Simulation summary

According to r2SCAN+rVV10, the cubic TaC (100)/delafossite PtCoO2 (11-20) interface has a work of separation of 2.32 J/m^2, a shortest interatomic distance across the interface of 2.13 Å and a Φ(TaC) − Φ(PtCoO2) of -1.21 eV.
According to r2SCAN+rVV10, the hexagonal WN (10-10)/tetragonal SnO2 (110) interface (remark: this method failed a lab check: work of separation) has a work of separation of 1.66 J/m^2.
According to r2SCAN+rVV10, the cubic SrN2O6 (110)/cubic GaAs (110) interface, fit 2 has a work of separation of 0.325 J/m^2, a shortest interatomic distance across the interface of 2.11 Å and a dipole potential step across the interface of -0.482 eV.
According to r2SCAN+rVV10, the bct In (110)/MgCu2-type HfMo2 (100) interface has a work of separation of 3.33 J/m^2, a shortest interatomic distance across the interface of 2.86 Å and a Φ(In) − Φ(HfMo2) of 0.321 eV.
At the r2SCAN+rVV10 level, the cubic IrP3 (100)/orthorhombic SiS2 (010) interface shows a work of separation of 0.259 J/m^2, a shortest interatomic distance across the interface of 3.37 Å and a dipole potential step across the interface of 0.0847 eV.
According to r2SCAN+rVV10, the orthorhombic LaRh (010)/D03 Fe3Si (100) interface has a work of separation of 2.70 J/m^2, a shortest interatomic distance across the interface of 2.62 Å and a Φ(LaRh) − Φ(Fe3Si) of -1.42 eV.
According to r2SCAN+rVV10, the trigonal CaMg2As2 (10-11)/trigonal CaCd2As2 (10-11) interface has a work of separation of 1.33 J/m^2, a shortest interatomic distance across the interface of 2.63 Å and a dipole potential step across the interface of -0.526 eV.
According to r2SCAN+rVV10, the tetragonal MnPd (110)/trigonal Si3N4 (10-10) interface (remark: this method failed a lab check: work of separation) has a work of separation of 1.80 J/m^2.